At the Stillinger-Weber (force field) level, HgZnSTe (P3m1, trigonal) (biaxial ε∥ = +0.75%, (0001) plane) shows an energy relative to the unstrained cell of 0.988 meV/atom and a mean in-plane stress, positive in tension of 0.774 GPa.

According to PBE+D3(BJ), Hf3S2Se3Te (P3m1, trigonal) (biaxial ε∥ = +1.2%, (0001) plane) has an energy relative to the unstrained cell of 2.753 meV/atom and a mean in-plane stress, positive in tension of 1.436 GPa.

According to DFT-LDA, TiSiN2O (Cc) (+2.4% biaxial strain in the (001) plane) has an energy relative to the unstrained cell of 10.09 meV/atom and a mean in-plane stress, positive in tension of 4.958 GPa.

At the DFT (PBE) level, HfZrSi2O8 (C222, orthorhombic) ([100] axis strained uniaxially by -1%) shows an energy relative to the unstrained cell of 0.656 meV/atom and a uniaxial stress, positive in tension of -1.790 GPa.

At the SevenNet-l3i5 (machine-learned potential) level, In4GaP4As (Cm, monoclinic) (biaxial ε∥ = -1%, (001) plane) shows an energy relative to the unstrained cell of 1.732 meV/atom and a mean in-plane stress, positive in tension of -1.075 GPa.

According to GFN1-xTB (tight binding), W4Se7Te (P3m1, trigonal) (biaxially strained by +2% in the (0001) plane, cell otherwise fixed) has an energy relative to the unstrained cell of 9.102 meV/atom and a mean in-plane stress, positive in tension of 3.704 GPa.

According to PBE+D3(BJ), zinc-blende aluminium phosphide (F-43m, cubic) (biaxial ε∥ = +1.2%, (110) plane) has an energy relative to the unstrained cell of 3.250 meV/atom and a mean in-plane stress, positive in tension of 2.128 GPa.

According to PET-MAD-S 1.6+D3(BJ) (machine-learned potential), 21R-silicon carbide (sheared by +4.5% between the [11-20] and [1-100] axes) has an energy relative to the unstrained cell of 11.06 meV/atom and a shear stress of 7.849 GPa.